Sn3Si3P8 in Pm; DFT-r2SCAN; reflectivity R(λ = 589 nm) 39.35 %; n(589 nm) 4.106; optical extinction coefficient at a wavelength of 589 nm 1.005; n(193 nm) 1.524; optical extinction coefficient at a wavelength of 193 nm 2.470
Zr2WSi2 in P4/mbm, +1.6% biaxial strain in the (001) plane; DFT-r2SCAN; reflectivity R(λ = 589 nm) 50.86 %; n(589 nm) 3.559; optical extinction coefficient at a wavelength of 589 nm 2.861; n(193 nm) 2.319; optical extinction coefficient at a wavelength of 193 nm 2.341
YPd5Se in P4/mmm, +3% uniaxial strain along [001]; AM05; reflectivity R(λ = 589 nm) 54.54 %; n(589 nm) 3.328; optical extinction coefficient at a wavelength of 589 nm 3.249; n(193 nm) 1.444; optical extinction coefficient at a wavelength of 193 nm 1.726
simple cubic barium bismuthate, under an applied pressure of 2 GPa; OFR2; reflectivity R(λ = 589 nm) 4.681 %; n(589 nm) 1.537; optical extinction coefficient at a wavelength of 589 nm 0.118; n(193 nm) 2.325; optical extinction coefficient at a wavelength of 193 nm 1.183
cubic BaVO3; DFT-r2SCAN; reflectivity R(λ = 589 nm) 17.59 %; n(589 nm) 2.440; optical extinction coefficient at a wavelength of 589 nm 0.100; n(193 nm) 1.886; optical extinction coefficient at a wavelength of 193 nm 0.940
Ti2Ni2In in P4/mbm; DFT-r2SCAN; reflectivity R(λ = 589 nm) 57.54 %; n(589 nm) 3.344; optical extinction coefficient at a wavelength of 589 nm 3.554; n(193 nm) 1.425; optical extinction coefficient at a wavelength of 193 nm 2.157
HfMn3Ga8 in P3m1, at 6 GPa; DFT-r2SCAN; reflectivity R(λ = 589 nm) 63.04 %; n(589 nm) 3.600; optical extinction coefficient at a wavelength of 589 nm 4.219; n(193 nm) 1.006; optical extinction coefficient at a wavelength of 193 nm 2.767
antimony oxybromide in No. 129; HSE06+BSE; reflectivity R(λ = 589 nm) 23.24 %; n(589 nm) 2.862
B2 TaRu in Pm-3m; DFT-PBEsol; reflectivity R(λ = 589 nm) 48.89 %; n(589 nm) 4.250; optical extinction coefficient at a wavelength of 589 nm 2.387; n(193 nm) 1.419
Nb2Mo5 in No. 166; DFT (LDA); reflectivity R(λ = 589 nm) 61.52 %; n(589 nm) 3.991; optical extinction coefficient at a wavelength of 589 nm 4.072; n(193 nm) 0.785; optical extinction coefficient at a wavelength of 193 nm 3.026
Hf3IrAu2Al3 in No. 189, under an applied pressure of 12 GPa; LAK; reflectivity R(λ = 589 nm) 49.20 %; n(589 nm) 3.223; optical extinction coefficient at a wavelength of 589 nm 2.747; n(193 nm) 1.938; optical extinction coefficient at a wavelength of 193 nm 1.967
Sr2Rh2GeSi in No. 99; DFT (LDA) (remark: doubtful: it relaxed to a cell whose proportions differ from the given one's by over 8%); reflectivity R(λ = 589 nm) 44.97 %; n(589 nm) 2.056; optical extinction coefficient at a wavelength of 589 nm 2.368; n(193 nm) 1.465; optical extinction coefficient at a wavelength of 193 nm 1.398